ωB97X-D3(BJ) predicts that the metathesis reaction ZrH2F2 + AlH3 → ZrH3F + AlH2F in the gas phase has a Zr–F interatomic distance for the bond that reacts in the first reactant of 1.89 angstrom, a MBO of the reacting Zr–F bond in reactant 1 of 0.96, a Zr Hirshfeld charge (first reactant) of 0.87 e, an Al–H interatomic distance for the bond undergoing reaction in the second reactant of 1.59 angstrom, a Mayer bond order (MBO) of the reactive Al–H bond in the second reactant of 0.95 and a net atomic charge of Al in the second reactant from Hirshfeld analysis of 0.49 e. ωB97X-D3(BJ) gives the metathesis reaction Zr(C2H5)F3 + Zn(C2H5)2 → Zr(C2H5)2F2 + Zn(C2H5)F in the gas phase a Zr–F interatomic distance for the bond that reacts in the first reactant of 1.91 angstrom, a MBO of the reacting Zr–F bond in reactant 1 of 0.91, a Zr Hirshfeld charge (first reactant) of 0.93 e, a Zn–C interatomic distance for the bond undergoing reaction in the second reactant of 1.96 angstrom, a Mayer bond order (MBO) of the reactive Zn–C bond in the second reactant of 0.97 and a net atomic charge of Zn in the second reactant from Hirshfeld analysis of 0.48 e.